First-principles data

Crystal, Symmetry, Functional, Electronic DOS at the Fermi energy [per eV per atom]
Sr2IrZn, Amm2, DFT-r2SCAN, 0.43
Ti2NiIrCu2Al2, P-4m2, DFT-r2SCAN, 0.64
Mg16WAl12, R3m, DFT-r2SCAN, 0.35
SrHf2Pt2, I4/mmm, DFT-r2SCAN, 0.55
Ti17Al12, I-43m, DFT-r2SCAN, 0.48
inverse Heusler Mn2NiIn, -, DFT-r2SCAN, 0.46
Sc8AgTe3, Pm, DFT-r2SCAN, 0.89
SrPd2AsP, I4mm, DFT-r2SCAN, 0.37
LaAu4Al, Cmmm, DFT-r2SCAN, 0.41
YRhBi, P-62m, DFT-r2SCAN, 0.51
Mg2IrIn3, P63/mmc, DFT-r2SCAN, 0.39
La2TiAu3Ge4, P-4m2, DFT-r2SCAN, 0.42
ScZrFe, C2/m, DFT-r2SCAN, 0.82
Sr5Nb5O17, Pnnm, DFT-r2SCAN, 0.14
Ni4Pd2Pt, Cmmm, DFT-r2SCAN, 0.86
Ta6Rh5Pt, Immm, DFT-r2SCAN, 0.67
BaRhPdSn2, P4/nmm, DFT-r2SCAN, 0.45
La2Pt3SnGe4, P-4m2, DFT-r2SCAN, 0.29
NdPd2Si, Pnma, DFT-r2SCAN, 0.41
CaZn4Al2, I4/mmm, DFT-r2SCAN, 0.37
Ni5Cu2Ga, I4/mmm, DFT-r2SCAN, 0.54
NiGeSe, Pca21, DFT-r2SCAN, 0.049
Ti2CuN, Cmcm, DFT-r2SCAN, 0.45
In5S7, C2/m, DFT-r2SCAN, 0.092
Y5Au4Zn, P4/mmm, DFT-r2SCAN, 0.54
CuAgAu6, P4/mmm, DFT-r2SCAN, 0.28
Fe5Al3B2, P4/mbm, DFT-r2SCAN, 0.43
Ag3GaAl2, Pmmn, DFT-r2SCAN, 0.25
Ca2Au4ZnSn3, P-4m2, DFT-r2SCAN, 0.39
Sr2EuTeO6, P21/c, DFT-r2SCAN, 0.10
Mn12SiP3, P1, DFT-r2SCAN, 0.61
ErNiGa4, Cmcm, DFT-r2SCAN, 0.29